First-principles data

Compound; Case; Theory; Remark; log10 of the reaction rate per free site (s⁻¹) from the gas at 1 Torr and 25 °C; log10 of the reaction rate per free site (s⁻¹) from the gas at 1 Torr and 250 °C; log10 of the reaction rate per free site (s⁻¹) from the gas at 1 Torr and 600 °C; Base-10 logarithm of the forward rate constant in s⁻¹ at 25 °C, with the adsorbed state as the initial state; Base-10 logarithm of the forward rate constant in s⁻¹ at 250 °C, with the adsorbed state as the initial state
Si(100)-(2×1), with one Cl on each dimer atom; "etch step (*Ge)(*Si)SiCl2 + Cl2(g) → (*Si)SiCl3 + *GeCl (Cl2 breaking the Si-Ge back bond; once the site has reacted with 1 Cl2; Ge in place of one of the site's Si neighbours), 1.18 nm² cell"; transition-state theory on HSE06-D3(BJ)//r²SCAN+rVV10; "r2SCAN+rVV10 missed its lab check on barriers; a lower path may exist; includes the strain of a crowded layer"; -5.1; -1.8; 0.0; 1.8; 6.0